Calculated properties

PBE0-D3(BJ)//ωB97X-D3(BJ) predicts that the gas-phase dissociative electron attachment e⁻ + Mo(PhEt)(CO)2 → Mo(CO)2⁻ + PhEt (PhEt: ethylbenzene) (remark: not checked against measurements) has a thermodynamic threshold energy at 0 K of 1.73 eV.

PBE0-D3(BJ)//ωB97X-D3(BJ) predicts that the gas-phase dissociative ionization e⁻ + SiOCl(OH) → SiO(OH)⁺ + Cl + 2 e⁻ (remark: not checked against measurements) has a thermodynamic threshold energy at 0 K of 13.69 eV.

B2GP-PLYP-D3(BJ)//ωB97X-D3(BJ) predicts that gas-phase negative ion formation via e⁻ + ReI4 → ReI3⁻ + I (remark: not checked against measurements) has a thermodynamic threshold energy at 0 K of -0.18 eV.

ωB97M-V//ωB97X-D3(BJ) predicts that the gas-phase dissociative electron attachment e⁻ + MoOCl3 → MoCl3⁻ + O (remark: not checked against measurements; unsure, as CCSD(T) disagrees) has a thermodynamic threshold energy at 0 K of 3.29 eV.

PBE0-D3(BJ)//ωB97X-D3(BJ) gives dissociative ionization of gas-phase SiClI2 by electron impact to give SiClI⁺ + I + 2e⁻ (remark: not checked against measurements) a thermodynamic threshold energy at 0 K of 10.66 eV.

CCSD(T)//ωB97X-D3(BJ) gives the gas-phase dissociative electron attachment e⁻ + AlH(SiH3) → Al(SiH3) + H⁻ (remark: not checked against measurements) a thermodynamic threshold energy at 0 K of 1.41 eV.

ωB97M-V//ωB97X-D3(BJ) gives the gas-phase dissociative electron attachment e⁻ + TeMe2 → TeMe⁻ + CH3 (remark: not checked against measurements) a thermodynamic threshold energy at 0 K of 0.57 eV.

r2SCAN-D4//ωB97X-D3(BJ) predicts that the gas-phase DEA channel Ir(C2H4)(CO) + e⁻ → Ir(C2H4)⁻ + CO (remark: not checked against measurements; a ground state's spin is unsure) has a thermodynamic threshold energy at 0 K of 1.95 eV.

r2SCAN-D4//ωB97X-D3(BJ) gives the gas-phase dissociative electron attachment e⁻ + AsPhCl2 → AsCl2⁻ + Ph (remark: not checked against measurements; a ground state's spin is unsure) a thermodynamic threshold energy at 0 K of 1.24 eV.

B2GP-PLYP-D3(BJ)//ωB97X-D3(BJ) predicts that the ionizing electron–Mo(C2H4)(CO)4 collision in the gas phase that yields the Mo(C2H4)(CO)3 cation, a neutral CO fragment and 2 free electrons (remark: not checked against measurements) has a thermodynamic threshold energy at 0 K of 9.43 eV.

PBE0-D3(BJ)//ωB97X-D3(BJ) gives the gas-phase dissociative electron attachment e⁻ + RuMeF → RuMe + F⁻ (remark: not checked against measurements) a thermodynamic threshold energy at 0 K of 1.27 eV.

r2SCAN-D4//ωB97X-D3(BJ) predicts that the gas-phase ion-pair formation e⁻ + In(tBu)2 → In(tBu)⁻ + tBu⁺ + e⁻ (remark: not checked against measurements) has a thermodynamic threshold energy at 0 K of 6.95 eV.